formula & space group & theory & remark & result \\
\hline
ordered GeTe$_{0.8}$S$_{0.2}$ & Imm2 & a search for surface states (r2SCAN+rVV10) & a narrow gap among heavy atoms, without spin-orbit coupling & theoretical in-gap extent of unoccupied surface states below the bulk CBM 0.00 eV; theoretical in-gap extent of occupied surface states above the bulk VBM 0.04 eV; theoretical portion of the bandgap spanned by surface states 0.04 eV \\
As$_{2}$BaCuMn & I-4m2 & DFT-r2SCAN & - & bulk modulus 58 GPa \\